{"formula": "FeNiB₂ (010) surface", "sg": "Pmn2₁", "case": "5.2 Å thick film", "xc": "PET-OMAD-S (machine-learned potential)", "surface energy [J/m²]": 2.67}
{"formula": "Mg2Zn3Te5", "sg": "R3m", "case": "(010) surface, 4.4 Å film", "xc": "r2SCAN+D4", "ionization energy [eV]": 5.87}
{"formula": "CoPdNi₂", "sg": "C2/m", "xc": "EAM (force field)", "shear modulus (Hill average) [GPa]": 57.28, "Young's modulus (Hill average) [GPa]": 153.4, "Poisson's ratio (Hill average)": 0.339, "longitudinal speed of sound in a polycrystal [km/s]": 4.929, "transverse speed of sound in a polycrystal [km/s]": 2.433, "elastic Debye temperature [K]": 353.9}
{"formula": "MgZnSiO₄", "sg": "Imma", "case": "neutral O vacancy (VO) (next to 1 Mg, 2 Si and 1 Zn), supercell size: 28 atoms, reference: pure elements", "xc": "rVV10", "remark": "doubtful: it includes the strain energy of another functional's geometry", "formation energy [eV]": 5.71}
{"formula": "C4Si", "sg": "R-3m", "case": "(10-11) surface, 9.5 Å film", "xc": "PBEsol", "surface energy [J/m²]": 2.37}
{"formula": "Hf₂TiS₆", "sg": "C2/m", "case": "ultrathin sheet, 1 monolayer", "xc": "GLLB-SC", "hole mass (harmonic mean over directions) [m_e]": 0.266}
{"formula": "Ge3Si", "sg": "P3m1", "case": "neutral Ge-on-Si antisite (site 1 of 3), 36-atom cell", "xc": "r2SCAN", "calculated gap between filled and empty levels [eV]": 0.175}
{"formula": "Ga2PAs", "sg": "P3m1", "case": "(11-20) surface, 3.9 Å film", "xc": "PBEsol+D3(BJ)", "ionization energy [eV]": 5.57}